{"compound": "hydrogen loss from adsorbed CH3CH2I (CH3CH2I* → CH2CH2I* + H*) on the Ru(0001) slab carrying 1.9 preadsorbed C5H4Me groups per nm²", "system": "supercell area of 1.59 nm²", "method": "harmonic transition-state theory on RPBE//rev-vdW-DF2", "remark": "any barrier to entering the layer is left out; the saddle is mainly another motion than the bond's breaking; further bonds break past the saddle", "log10 of the reaction probability per collision from the gas (300 °C, if the layer doesn't block it)": -5.8}
{"compound": "reaction Rh(EtCp)(chd)* → Rh(cyclo[CH2CHCHCHCHCH])(EtCp)* + H* on Rh(211) precovered with 1.1 (EtCp) per nm²", "system": "1.78 nm² cell, chd: 1,3-cyclohexadiene", "method": "harmonic transition-state theory on optB88-vdW//rev-vdW-DF2", "remark": "the same calculation in rev-vdW-DF2 missed its lab check on clean surfaces' barriers; may be too fast, as any rise to the separated fragments isn't counted", "log10 of the reaction probability per collision from the gas (300 °C, if the layer doesn't block it)": 0.0}
{"compound": "the reaction MoCp(CO)2(NO)* → Mo(cyclo[CCHCHCHCH])(CO)2(NO)* + H* on Mo(321) precovered with 10.8 NH per nm²", "system": "1.67 nm² cell", "method": "harmonic transition-state theory on RPBE//rev-vdW-DF2", "remark": "the barrier may be far too high, as the path may not begin at the reactant's lowest pose; may be too fast, as any rise to the separated fragments isn't counted", "log10 of the reaction probability per collision from the gas (300 °C, if the layer doesn't block it)": -21.7}